Computed values

## Si diffusion along the Σ11 (332)[1-10] symmetric tilt grain boundary in bcc Mo
r2SCAN results
remark: this method missed its lab check
activation energy including any defect formation (along [1-10]): 3.07 eV
activation energy including any defect formation (along [11-3]): 2.71 eV
activation energy in the easiest direction minus the bulk's: -1.53 eV
activation energy in the easiest direction minus the bulk's, plus the segregation energy: -2.21 eV

## hydroxylated (101) face of α-cristobalite SiO2 with 4.9 OH nm⁻² present as single silanols, band of the torsion of CH3 bonded to N (mixed with the skeletal bend at Hf bonded to three N and two O; rock of CH3 bonded to N; 2 modes per cell) at the reacting site after the step B-O-H* + Hf(NMe2)4 → B-O-Hf(NMe2)3* + HNMe2 (earlier: BCl3 binds at O-H and loses Cl as HCl, then H2O replaces the grafted group's Cl with OH, releasing HCl (twice)), simulation cell of 1.6 nm²
r2SCAN+rVV10 results
remark: the product may have lower forms; less sure, as it couples to atoms that were held
share of the named motion in the band: 40 %

## uncovered (111) face of nickel, C atom (in CO; bonded to O, and to 3 Ni of the surface) of the adsorbed product of the step CoCp(CO)2 → Co(C5H5)(CO)* + CO*, areal coverage of 1.20 per square nanometer
r2SCAN ΔSCF on r2SCAN+rVV10 geometries results
remark: not checked against measurements; the product may have lower forms
core-level C 1s binding-energy shift (relative to C bonded to O and Co in gaseous CoCp(CO)2, after adding the adsorbate-free surface's work function): -2.62 eV
initial-state part of the C 1s shift (relative to C bonded to O and Co in gaseous CoCp(CO)2, after adding the adsorbate-free surface's work function): 0.45 eV
final-state (screening) part of the C 1s shift (relative to C bonded to O and Co in gaseous CoCp(CO)2, after adding the adsorbate-free surface's work function): -3.07 eV

## isolated Hf adatom on Al(100)
RPBE results
remark: the same calculation in r2SCAN+rVV10 missed its lab check on barriers
hopping diffusion barrier in the easiest direction: 0.715 eV
barrier for exchange with a surface atom: 0.146 eV

## reactant-side complex (gas-phase protolysis, Ta(CH3)3Cl2 + HCl → Ta(CH3)2Cl3 + CH4), multiplicity: singlet
ωB97X-D3(BJ) results
H-C distance (bond that the reaction forms): 3.36 Å
H-C Mayer bond order (bond that the reaction forms): 0.00

## hexagonal lanthanum(III) oxide, Fe-for-La substitution (Fe_La), charge +1, spin 3, about Cs symmetry, nucleus: O with 1 Fe at 1.90 Å and 3 La at 2.49 to 2.67 Å, 1.9 Å from the atom with the most spin, mean of 2 alike
HSE06 results
principal ¹⁷O hyperfine value (smallest in size): -6.77 MHz
principal ¹⁷O hyperfine value (middle in size): -9.78 MHz
principal ¹⁷O hyperfine value (largest in size): -10.3 MHz
core-polarization part of the isotropic ¹⁷O hyperfine coupling: 5.25 MHz

## the reaction CHOH* → HCO* + H* on Si-terminated ZrSi2(021) (axes c < a < b)
RPBE//rev-vdW-DF2 results
activation barrier from the adsorbed reactant: 0.57 eV

## a bilayer of BiTeBr (Br-Bi-Te from the bottom) on BiTeBr (Te-Bi-Br from the bottom) sliding from AbC AcB to AbC BaC stacking, sites lettered from the bottom, anions in capitals
LDA results
remark: not checked against measurements; the LDA lacks long-range dispersion
interlayer binding energy: 8.45 meV/Å²

## short-circuited metal-insulator-metal stack (metal: Mo(110), insulator: wurtzite Al0.67Sc0.33N(0001)), 8 cation planes thick, ordered alloy with zigzag chains of the rarer cation, bcc Mo strained to fit the film, abrupt single-domain model, with Ta in place of the metal of the electrode's first plane at its top interface, at the bottom electrode
LDA on r2SCAN+rVV10 geometries results
remark: the same calculation in r2SCAN+rVV10 missed its lab check; includes any change in the interface's bonding
change in the electron barrier on polarization switching (pointing away from the electrode minus toward it): -0.37 eV

## the gas-phase protolysis RuF5 + H2O2 → Ru(OOH)F4 + HF
transition-state theory with Eckart tunneling on CCSD(T)//ωB97X-D3(BJ) (ωB97X-V for some structures) results
remark: the same calculation in ωB97M-V missed its lab check on rates; overstated, as the saddle lies below the reactants; its basis overbinds saddles with such heavy atoms, so the barrier is probably too low
log10 of the rate constant in cm³ molecule⁻¹ s⁻¹ (100 °C, high-pressure limit): -12.8
log10 of the rate constant in cm³ molecule⁻¹ s⁻¹ (200 °C, high-pressure limit): -12.9
log10 of the rate constant in cm³ molecule⁻¹ s⁻¹ (300 °C, high-pressure limit): -12.9
log10 of the rate constant in cm³ molecule⁻¹ s⁻¹ (400 °C, high-pressure limit): -12.9

## aluminium nitride, Ga–N complex (Ga_Al–N_i), charge -3, atom: Al with 5 N at 1.85 to 2.06 Å, 2.0 Å from the defect
r2SCAN results
Bader charge of Al (ground state): 2.43 e
change in the Bader charge of Al (from the perfect crystal): 0.02 e

## dissociation of adsorbed CH3CH(CH3)O into adsorbed CH3CH(CH2)O and H on the Si/Ti-terminated Ti5Si3(0001) surface
rev-vdW-DF2 results
remark: the program warned about an electronic state; further bonds break past the saddle
C-H distance in the transition state (breaking bond): 1.68 Å
magnitude of the transition state's imaginary frequency (rigid slab): 666 cm-1
net Bader charge on the adsorbate in the transition state: -1.30 e
zero-point correction to the forward barrier: -0.17 eV

## amorphous oxide of Ga and Zn in the atomic ratio 1:2, O atom (bonded to 1 Ga and 3 Zn; 2.78 Å from the defect) at an O vacancy holding two H (charge 0; as two H on metals; the missing O was bonded to 1 Ga and 3 Zn; nearest metals Ga at 1.8 Å, Zn at 2.1 Å, Zn at 2.2 Å, Zn at 3.1 Å and Zn at 3.2 Å)
r2SCAN results
remark: such values missed their lab check; a learned potential made the glass; includes a lasting rearrangement of the glass
quadrupole coupling C_Q of ¹⁷O: 3.18 MHz
field-gradient asymmetry η: 0.80

## non-polar orthorhombic (Pbcn) HfO2 with Se on 3.12% of the anion sites, unstrained Hf32O62Se2 supercell
r2SCAN+rVV10 results
volume per cation site: 37.14 Å³

## Zn-substituted BAs (F-43m, B-site dopant fraction 6.25%, dopant concentration 2.3×10²¹ cm⁻³), periodically doped with neutral impurities, r2SCAN cell parameters from before doping, excluding SOC
HSE06 on r2SCAN geometries results
remark: not checked against measurements
shift on doping of the lowest level into which the valence band edge splits: -1.291 eV
spectral weight of the lowest level into which the valence band edge splits: 14 %
shift on doping of the second-lowest level into which the valence band edge splits: 0.474 eV
spectral weight of the second-lowest level into which the valence band edge splits: 82 %

## initially bare 4H-SiC(11-20) slab + 3.7 F nm⁻², removal of one surface atom as SiF(g), cell area 1.07 nm²
rev-vdW-DF2//r2SCAN+rVV10 results
remark: not checked against measurements; an upper bound
removal energy (at the easiest site found, with any ligands taken from the surface): 4.79 eV